| Compound | Space group | Method | Result |
|---|---|---|---|
| Mn2BiTe | No. 187 | DFT (r2SCAN) | abs(m_spin) on Mn (SOC) 4.28 μB; abs(m_spin) on Bi (SOC) 0.17 μB |
| beta-BiFeO3 | - | r2SCAN+U | abs(m_spin) on Fe (SOC) 3.95 μB |
| layered double perovskite La2CuSnO6 | - | DFT (r2SCAN) | abs(m_spin) on Cu (SOC) 0.53 μB |
| MnSc2PuO8 | No. 65 | DFT (r2SCAN) | abs(m_spin) on Mn (SOC) 2.49 μB; abs(m_spin) on Pu (SOC) 1.99 μB; net μ_spin (SOC) 4.89 μB per formula unit |
| Al2AmS4 | Cccm | DFT (r2SCAN) | abs(m_spin) on Am (SOC) 6.46 μB; net μ_spin (SOC) 6.87 μB per formula unit |
| NiPd4Pt3 | No. 139 | DFT (r2SCAN) | abs(m_spin) on Ni (SOC) 1.21 μB; abs(m_spin) on Pd (SOC) 0.21 μB; net μ_spin (SOC) 2.44 μB per formula unit |
| TiI2Cl | No. 63 | r2SCAN+U+rVV10 | abs(m_spin) on Ti (SOC) 0.79 μB |
| MnRhCuAu | No. 119 | DFT (r2SCAN) | abs(m_spin) on Mn (SOC) 4.00 μB |
| SrCuPuO5 | No. 15 | r2SCAN+U | abs(m_spin) on Cu (SOC) 0.52 μB; abs(m_spin) on Pu (SOC) 1.81 μB |
| Ni2Pd6Pt | No. 12 | DFT (r2SCAN) | abs(m_spin) on Ni (SOC) 1.17 μB; abs(m_spin) on Pd (SOC) 0.25 μB; abs(m_spin) on Pt (SOC) 0.29 μB; net μ_spin (SOC) 3.92 μB per formula unit |
| NaTl2NpBr8 | No. 10 | r2SCAN+rVV10 | abs(m_spin) on Np (SOC) 2.76 μB |
| Cs5NpSe6 | No. 12 | r2SCAN+rVV10 | abs(m_spin) on Np (SOC) 1.92 μB; abs(m_spin) on Se (SOC) 0.21 μB |